Computed values

- BeCuGaS₃ (space group Cm): PBEsol elastic Debye temperature θD 438.5 K
- ZrAuZn (space group P6₃/mmc): PBEsol elastic Debye temperature θD 285.3 K
- LiMgTlO₃ (space group Imm2): PBEsol elastic Debye temperature θD 385.0 K
- YAgS₂ (space group P2/m): PBEsol elastic Debye temperature θD 258.3 K
- ordered In₀.₅Ga₀.₅P₀.₂₅Sb₀.₂₅As₀.₅ (space group Pm): PET-OMat-S (machine-learned potential) elastic Debye temperature θD 262.2 K
- Cs₂S₂O₅ (space group P1): r²SCAN elastic Debye temperature θD 146.9 K
- Pb4SeS2Te (space group C2/m): LDA elastic Debye temperature θD 220.3 K
- cadmium metastannate (space group P2₁/m): PBEsol elastic Debye temperature θD 308.7 K
- barium digermanate (space group P-1): rigid-ion Morse (force field) elastic Debye temperature θD 456.4 K
- Pd₂PtAl (space group P4/mmm): PBEsol elastic Debye temperature θD 316.4 K
- GaAl₂NP₂ (space group Imm2): PET-OMAD-S+D3(BJ) (machine-learned potential) elastic Debye temperature θD 527.9 K
- InGaAlP₃ (space group Pmm2): PET-OMat-S (machine-learned potential) elastic Debye temperature θD 388.0 K